Calculated properties

Formula & Space group & Case & Method & Result \\
\hline
TiNb$_2$Si$_3$Ge$_3$ & C2 & - & SG4 & calculated energy band gap 0.00 eV \\
iridium platinum germanide (Ir$_3$PtGe$_4$) & Pm & Ge$_\text{i}^{0}$, supercell of 32 atoms & BLYP & density of states within about 0.4 eV of the Fermi energy 0.210 states/eV per atom \\
potassium indium bromide (K$_3$InBr$_4$) & I4/mmm & - & HSE & calculated minimum vertical band gap 3.204 eV \\
intermetallic MgRhNiIn(110) surface & F$\bar{4}$3m & 6.6 Å thick film & r²SCAN+rVV10 & E$_{vac}$ − E$_F$ 4.38 eV \\
CuGeP$_2$ & - & (110) film, thickness t ≈ 8 Å (ordered-cell indices) & r²SCAN & density of states within about 0.2 eV of the Fermi energy 0.318 states/eV per atom \\
strontium molybdenum fluoride (SrMoF$_6$) & C2 & - & LDA & maximum local spin moment 1.047 μ_B \\
intermetallic SrPd$_3$Au$_2$ & P6/mmm & Sr$_\text{Au}^{0}$, vs. pure elements, 36 atoms/cell & r²SCAN & energy of formation 0.08 eV \\
intermetallic Sr$_2$Au$_5$Al$_5$ & Pmmm & In$_\text{Al}$ (next to 3 Al and 5 Au), 1 out of 10 & HSE & density of states within about 0.4 eV of the Fermi energy 0.318 states/eV per atom \\